With RPBE, we obtain for the (102) surface of Cu3AsTe4 (I-42m) (remark: on (102), next to As and Te) an energy of O2's fragments side by side in RPBE of -0.78 eV.